OH/H-terminated Ge(100)-(2×1) (one of each per dimer, all OH on the same side of the dimer row), C atom (in C5H2F6O2; bonded to 3 F and C; one of 2 alike) of reacted hexafluoroacetylacetone (enol) (turned into C5H3F6O3 (with OH from the slab, on Ge)), coverage = 0.78/nm2; r2SCAN ΔSCF on r2SCAN+rVV10 geometries (remark: not checked against measurements; other products may be lower); C 1s chemical shift relative to C bonded to 3 F and C in gas-phase Hhfac, mean of 2 such atoms -2.24 eV; initial-state part of the C 1s shift (relative to C bonded to 3 F and C in gaseous Hhfac, a mean over 2 such atoms) -0.85 eV; final-state (screening) part of the C 1s shift (relative to C bonded to 3 F and C in gaseous Hhfac, a mean over 2 such atoms) -1.39 eV
a-InGaZnO4 cooled at a rate of 3 × 10¹² K/s, H atom (neighbours Zn at 1.74 Å (which has 4 O), In at 1.85 Å (4 O); nearest O at 2.42 and 2.50 Å) at an O vacancy with one H 2.4 Å away (charge -1; as H on metal; the missing O was bonded to 2 Ga and 1 Zn; the metals nearest to the vacant site are Zn at 1.4 Å, Ga at 1.4 Å, Ga at 2.0 Å, Zn at 3.4 Å and Zn at 3.7 Å); r²SCAN (remark: such values missed their lab check, which had only other elements; a learned potential made the glass; it may ionize in a larger cell; metals trap two of the electrons, and in HSE06 such forms are almost never as stable as charge +1; the sign means little, as η is near 1); C_Q(²H) 0.039 MHz; quadrupolar asymmetry parameter ηQ 0.91
wurtzite AlN (#186), C_N–Sc_Al, charge-state-specific ground-state geometry; DD-r2SCAN (remark: not checked against measurements); lowest eigenvalue of the elastic dipole tensor in charge state +3, with the Fermi level at the VBM (positive for lattice expansion) 10.0 eV; second-largest principal value of the elastic dipole tensor Pij at q = +3 with the Fermi level at the valence band edge (positive sign for expansion) 11.9 eV; maximum principal elastic dipole, charge +3, EF − E_VBM = 0 (positive for expansion) 34.9 eV
tetragonal ordered Mg0.5Zn0.5Se (#115), Cu_i center, ordered alloy; r2SCAN+rVV10 with HSE06 band edges (remark: a lower state may be missing); max. stable charge state q 1 e; lowest stable charge state 0.00 e
polar orthorhombic HfO2 (space group Pca2_1) with 6.25% of the cations replaced by Ba and 6.25% by W, zero stress, single Hf28Ba2W2O64 SQS, lowest-energy unconstrained switching path found, 32 f.u. reversed; r2SCAN+rVV10 (remark: the saddle is unconfirmed); transition-state volume per cation 34.68 Å^3; calculated band gap (at the transition state) 2.8 eV
dissociation of adsorbed SiH3N(CH3)2 into adsorbed SiH2N(CH3)2 and H on the I-covered, Si-terminated TaSi2(10-12) surface (6.5 I nm⁻²), supercell area of 1.53 nm²; optB88-vdW//rev-vdW-DF2 (remark: the same calculation in rev-vdW-DF2 missed its lab check on clean surfaces' barriers; the surface itself rearranges; the search may have missed a lower arrangement of the layer); ETS − E(gas-phase reactant) 1.50 eV
bare α-Al2O3(0001), reaction SiCl4 → SiCl3* + Cl* (dissociative adsorption), 1.37 nm² cell; rev-vdW-DF2//r2SCAN+rVV10 (remark: not checked against measurements); E(pre-reaction complex) − E(surface) − E(gas-phase reactant) -0.63 eV; reaction energy ΔE (separated reactants → product) -1.85 eV; reaction energy from the separated reactants to the product, at the best site found -2.01 eV
hexagonal NbSi2 (#180), Hf_Nb center, Δμi ≤ 0 and vacancy E_f ≥ 0 as the only bounds on the rich limits, no limits from other compounds; PBEsol on r2SCAN geometries (remark: not checked against measurements); solution energy of Hf under Nb-rich conditions, relative to bulk Hf 0.17 eV; solution energy of Hf under Si-rich conditions, relative to bulk Hf -1.81 eV
an O vacancy with 2 N in place of 2 O beside it near the interface of Al2O3 on cation-terminated In0.5Ga0.5As(001), 0.1 Å into the In0.5Ga0.5As from interface 1, the upper cation-terminated (001) face of In0.5Ga0.5As against Al2O3; TASK (remark: one site in one model; shallow levels aren't counted); stable charge state at the VBM of In0.5Ga0.5As 0.00 e; lowest-energy charge state with the Fermi level at the In0.5Ga0.5As CBM -1 e
hexagonal VN (#187), vacancy-mediated migration of Ca, on the V sublattice, in a pair with one V vacancy; r²SCAN (remark: not checked against measurements; a structure wasn't relaxed in its final electronic state); binding energy of the solute–vacancy pair (positive values mean binding) 0.82 eV
H_O (one H on an O site) in amorphous Al-Sn-Zn oxide with Al:Sn:Zn = 1:2:4; HISS (remark: a learned potential made the glass; not checked against measurements); std. dev. of ΔEr per H over sites, vacancy filled from H2 gas, charge 0 when empty and +1 when filled, Fermi level at the conduction band minimum 0.47 eV; std. dev. of ΔEr per H over sites, vacancy filled from H2 gas, charge +2 when empty and +1 when filled, Fermi level at the conduction band minimum 0.31 eV
bare p(2x2) Si(100) slab with buckled Si–Si dimers, band of the rock of CH3 bonded to N (the highest in wavenumber of 3 such; 3 modes per cell) at the reacting site after the step HfCp(NMe2)3 → Hf(C5H5)(NMe2)2* + NMe2*, 1.2 nm² surface cell; GGA-PBEsol (remark: the product may have lower forms); intensity-weighted band center in the harmonic approximation 1197 cm⁻¹
4H-SiC, B_Si–F_C, 4H crystal, complex on hexagonal (h) silicon and cubic (k) carbon sites, Q = +1, electron spin 1/2, roughly C1 geometry; r2SCAN on HSE06 geometries (remark: this charge is never the stable one); combined contribution of all boron atoms to the net spin magnetisation 0.05 electrons; combined contribution of all carbon atoms to the net spin magnetisation 0.17 electrons; combined contribution of all fluorine atoms to the net spin magnetisation 0.10 electrons; combined contribution of all silicon atoms to the net spin magnetisation 0.67 electrons
formation of NH2* and H* from NH3* on the Mo(321) slab with Cp preadsorbed at a surface density of 2.4 nm⁻², supercell area of 1.67 nm²; harmonic transition-state theory on RPBE//rev-vdW-DF2 (remark: the layer has a lower arrangement that the search missed); log₁₀ of the forward rate constant kf (s⁻¹) at 200 °C 6.3; log₁₀ of the forward rate constant kf (s⁻¹) at 300 °C 7.4; log₁₀ of the forward rate constant kf (s⁻¹) at 400 °C 8.2
gas-phase dissociation P(OH)(OiPr)2⁻ (in loosely held pieces) → P(OH)(OiPr)⁻ (as loosely held pieces) + OiPr; ωB97M-V//ωB97X-D3(BJ) (remark: not checked against measurements; a ground state's spin is unsure); ΔE of dissociation at 0 K 3.60 eV
gas-phase reaction RhClF5 + HCl → RhCl2F4 + HF; ωB97X-D3(BJ); internuclear separation of the reacting Rh–F bond in the first reactant 1.81 angstrom; MBO(Rh–F) for the reacting bond in the first reactant 0.88; Hirshfeld partial charge on the Rh atom of the first reactant 0.86 e; length of the reacting H–Cl bond in the second reactant 1.28 angstrom; Mayer bond order of the reacting H-Cl bond in the second reactant 0.99
single Al adatom at a close-packed step of fcc Co(100); RPBE (remark: the same calculation in r2SCAN+rVV10 missed its lab check on barriers); upper-terrace diffusion barrier (hopping) 0.472 eV; step-edge diffusion barrier (hopping along the step's foot) 0.320 eV; energy barrier for an adatom at the upper step edge to hop down to the lower terrace 0.724 eV; saddle-point energy for hopping down the step relative to the terrace-diffusion saddle point 0.328 eV; step-descent barrier by exchange, from the upper step edge 0.635 eV; EES (exchange), descent saddle relative to terrace saddle 0.239 eV
a shorted capacitor of polar (Pca21) Hf0.5Zr0.5O2 (001) between W(110) electrodes, 8 cation planes thick, ordered alloy, bcc W strained to fit the film, abrupt single-domain model, polarization counted from cubic fluorite, with Sr in place of all the outermost cations and 1 O removed for each outermost cation at its top interface, polarized away from the top interface, at the interface that the polarization points toward; r2SCAN+rVV10 (remark: not checked against measurements); O(film)–W(electrode) contacts per unit interface area 8.8 per nm²; minimum d(O–W) across the interface (film O, electrode W) 2.03 angstrom; average O(film)–W(electrode) bond length 2.10 angstrom; Zr(film)–W(electrode) contacts per unit interface area 15.1 per nm²; minimum d(Zr–W) across the interface (film Zr, electrode W) 2.80 angstrom; average Zr(film)–W(electrode) bond length 3.25 angstrom
clean Pd(111), Si atom (in H6NSi3; bonded to 2 H and N, and to 3 Pd of the surface; one of 3 alike) of reacted trisilylamine (split into H6NSi3 (on Pd) and 3 × H (on Pd)), coverage = 0.95/nm2; r2SCAN+rVV10 (remark: other products may be lower); minimum bond distance r_min(Si–H) 1.49 angstrom; length of the longest silicon–hydrogen bond 1.66 angstrom; bonded Si–N distance 1.80 angstrom; length of the shortest bond from silicon to surface palladium 2.30 angstrom; maximum Si–Pd bond distance to the substrate 2.66 angstrom; z − z(top heavy atom of the adsorbate-free surface) 1.9 angstrom
ferroelectric Pca2_1 Hf0.5Zr0.5O2(001) film sandwiched between Pd(110) electrodes under short-circuit conditions, 8 cation planes thick, ordered alloy, fcc Pd strained to fit the film, abrupt single-domain model, polarization counted from cubic fluorite, polarized from bottom to top, with one O moved from the film's outermost layer into the electrode at the top interface, one per 79 Å², neutral cell, planes counted from the interface that the polarization points away from; r2SCAN+rVV10 (remark: not checked against measurements; an electrode reconstructed; the defect may be spread over several sites); defect-induced band-edge shift in cation plane 1 (referenced to EF) -0.17 eV; defect-induced band-edge shift in cation plane 2 (referenced to EF) -0.24 eV; defect-induced band-edge shift in cation plane 3 (referenced to EF) -0.33 eV; defect-induced band-edge shift in cation plane 4 (referenced to EF) -0.41 eV; defect-induced band-edge shift in cation plane 5 (referenced to EF) -0.48 eV; defect-induced band-edge shift in cation plane 6 (referenced to EF) -0.53 eV
clean Ru(10-10) surface after uptake of 2.2 Br atoms/nm², 0.92 nm² supercell; rev-vdW-DF2//r2SCAN+rVV10 (remark: its electronic state is in doubt; r2SCAN+rVV10 missed its lab check on level shifts; r2SCAN+rVV10's magnetism here may be an artefact); work function Φ 5.15 eV; Δφ vs. the unmodified surface 0.13 eV
cubic GaAs, Ti_i center, charge +2, spin 1, about C3v symmetry, nucleus: Ga with 4 As at 2.44 to 2.46 Å, 6.21 Å from the atom with the most spin, mean of 3 alike; PBEsol on HSE06 geometries (remark: the isotropic part lacks core polarization); ⁶⁹Ga isotropic hyperfine coupling 5.90 MHz; b(⁶⁹Ga) (axial hf term, A∥ = a + 2b) 0.15 MHz
Al2SbAs (P-4m2), Ge on Sb's site, an ordered alloy, with the pure elements as reservoirs; rev-vdW-DF2 with HSE06 band edges (remark: not checked against measurements); midgap formation energy 0.58 eV; most stable charge state with the Fermi level at midgap -1 e
amorphous Ga-Zn-O with Ga:Zn = 5:1, O atom (neighbours Ga at 1.91 Å (which has 5 O), Ga at 1.92 Å (5 O), Zn at 2.02 Å (5 O); 2.94 Å from the defect) at an O vacancy (charge 0; the missing O was bonded to 2 Ga and 2 Zn; nearest metals Ga at 1.5 Å, Ga at 1.7 Å, Zn at 2.5 Å, Zn at 2.6 Å and Ga at 3.3 Å), 1 eV broadening, energies calibrated against the measured ZnO peak; LAK with a full core hole on r2SCAN geometries (remark: such values missed their lab check; a learned potential made the glass); leading-edge position of the O K-edge XAS at σ_abs = 0.25 Mb 531.89 eV; center of mass of the O K-edge XAS spectrum between 528 and 548 eV 538.89 eV; energy position of peak 1 of 3 in the O K-edge X-ray absorption near-edge structure 534.9 eV; hν at the 2nd of 3 O K-edge absorption maxima 539.7 eV; oxygen K-edge NEXAFS peak position (3rd peak out of 3) 542.1 eV
second transition state in the aqueous cleavage of the Si-Si bond of SiH(OH)2-SiH3 (a cluster model of silicon) by F⁻ with NH4⁺, 3 further explicit waters, etchant at 1 mol/L, its parts already together, associative path; at this point: Si-Si breaks; B3LYP-D4/C-PCM; Si-Si bond distance (bond to the leaving group) 3.163 angstrom; imaginary frequency (absolute value) 130 cm⁻¹
short-circuited bottom SrRuO3(001) (SrO-terminated) / tetragonal P4mm BaTiO3(001) / top Al(001) capacitor, slab of 17 cation planes, TiO2-terminated, cubic perovskite SrRuO3 and fcc Al strained to fit the film, sharp single-domain model, P directed toward the bottom interface; TASK on r2SCAN+rVV10 geometries (remark: the same calculation in HSE06 missed its lab check; an electrode reconstructed; sensitive to spin; carriers spilled into the film in r2SCAN+rVV10, so barriers and fields reflect a pinned band edge, not the interface); electron barrier Φe at the interface with negative bound polarization charge -0.29 eV; electron Schottky barrier height with polarization pointing toward the interface 0.16 eV; p-type Schottky barrier with polarisation pointing away from the interface 2.92 eV; EF − EV at the interface that the polarisation points towards 2.47 eV
monoclinic ZrO2 (#14), Ta_Zr–O_i, charge 0, spin 1/2, about C1 symmetry, nucleus: O with 3 Zr at 2.04 to 2.18 Å, 2.56 Å from the atom with the most spin; r2SCAN on HSE06 geometries (remark: this charge is never the stable one; in a test radical the isotropic part was over 25% off the all-electron value); isotropic ¹⁷O HFCC -9.01 MHz; anisotropic ¹⁷O hyperfine coupling constant b (A∥ = a + 2b) -5.88 MHz
GaAlAs2 (P-4m2) with Mg on 3.12% of the Al sites (3.4×10²⁰ cm⁻³), ordered alloy, periodic array of neutral dopants, at the undoped r2SCAN lattice, no spin-orbit coupling; TASK on r2SCAN geometries (remark: not checked against measurements); EF depth below EV (undoped host in the RBA, same hole density p) 0.126 eV; Fermi-level density of states N(EF) for the same number of holes in rigid host bands 4.5e+21 per eV per cm³
In2O3 glass, reaction In-O + NH3 → In-NH2 + H-O of one molecule with one In-O bond, one scissile bond of 2.1 Å picked for a low-energy TS, attacked In centre bearing 5 O, departing O bearing 4 In at 109°, 122° and 123° to the scissile bond; r2SCAN+rVV10 (remark: a learned potential made the glass; other bonds change too; leaves out any barrier to the bond's final parting; includes a lasting rearrangement of the glass); zero-point correction to ETS, with the free gas and the empty glass as reference 0.00 eV
clean Ir(111), ordered monolayer of the carboxylic acid C3H6O2 (R-COOH → RCOO* + ½ H2, R = ethyl), Γ = 4.49 molecules nm⁻², 2/cell; optB88-vdW on rev-vdW-DF2 geometries (remark: this kind of calculation missed its lab check; such changes were mostly too negative; noisy by about 0.05 eV); change in work function after coating (Δφ) -2.10 eV
pristine m-HfO2(001), ordered monolayer of the carboxylic acid C12H24O3 (R-COOH → RCOO* + H*, R = 11-hydroxyundecyl, H* on a surface anion), Γ = 2.53 molecules nm⁻², 2/cell; BEEF-vdW on rev-vdW-DF2 geometries (remark: this kind of calculation missed its lab check; such changes were mostly too negative; the surface may rebuild to a lower form; includes a rearrangement of the surface); vacuum level shift ΔE_vac on coating, excluding band bending -1.65 eV
H2O on Cp-precovered Rh(111) (1.9 Cp/nm²), supercell area of 1.57 nm²; rev-vdW-DF2; net adsorbate charge (Bader partitioning of the electron density) -0.07 e; work-function difference between the surface with and without the adsorbate 0.16 eV; highest harmonic vibrational frequency of the adsorbate 3696 cm⁻¹